Computed values

HSE06 on r²SCAN geometries run on amorphous InGaZnO4 generated with a cooling rate of 270 K/ps, O atom (bonded to 2 In, 1 Ga and 1 Zn at 1.84 to 2.32 Å), melt-quench model no. 2, without defects (remark: such values missed their lab check; a learned potential made the glass; the sign means little, as η is near 1) finished: ¹⁷O quadrupole coupling constant (C_Q) = 3.65 MHz